Simulation summary

1. Cs2KNaOAt2 in Immm: HSE12s+SOC (remark: doubtful: the cell and its end members may not have kept one structure) mixing energy relative to Cs2Na2OAt2 and Cs2K2OAt2 in the I4/mmm structure -4.903 meV/atom